Crystal & Theory & Remark & Result \\
\hline
In0.1875Al0.125Ga0.6875As0.625P0.375/GaAsP (P content 56.25%) heterojunction grown on GaAs(001) & HSE06 + SOC & - & electron barrier from the first layer into the second layer 0.120 eV; hole barrier from the first layer into the second layer -0.0534 eV; theoretical energy gap of the first layer 1.64 eV; theoretical energy gap of the second layer 1.71 eV \\
R-3m Bi(0001) on P-3m1 SrMg2As2(0001) & r2SCAN+rVV10 with HSE06 band edges & this method failed a lab check: a barrier's change between two metals on one substrate & Ec − EF at the interface 1.53 eV; EF − Ev at the interface 0.327 eV \\
Fm-3m Ag(111) on top of Fm-3m YN(100) & r2SCAN+rVV10 & this method failed a lab check: work of separation & work of separation per unit area 1.15 J m⁻² \\
Fm-3m PbSe(111) on top of Pmna PdP2O6(210) & r2SCAN+rVV10 & - & work of separation per unit area 0.842 J m⁻²; shortest film–substrate distance 2.60 Å; interface dipole -3.30 eV \\
P4/nmm TaMoN(001) on top of Pnma Ca2Si(100) & r2SCAN+rVV10 & - & shortest film–substrate distance 2.33 Å; interface dipole 0.715 eV \\
F-43m InSb(110) on top of F-43m CdTe(110) & r2SCAN+rVV10 & - & work of separation per unit area 0.893 J m⁻²; shortest film–substrate distance 2.78 Å; interface dipole -0.120 eV \\
P4/nbm BaAl2Te4(100) with an I4_1/amd WB(112) overlayer & r2SCAN+rVV10 with HSE06 band edges & this method failed a lab check: a barrier's change between two metals on one substrate & Ec − EF at the interface 0.857 eV; EF − Ev at the interface 1.15 eV \\
Fddd TiGe2(010) on top of Pnnm FeP2(001), fit 4 & r2SCAN+rVV10 & this method failed a lab check: work of separation & work of separation per unit area 2.53 J m⁻² \\